Simulation summary

DFT-PBEsol run on rhombohedral GeSb₂Se₂Te₂ (R3m, #160), ultrathin sheet, 1 monolayer (remark: doubtful) finished: electron affinity = 4.14 eV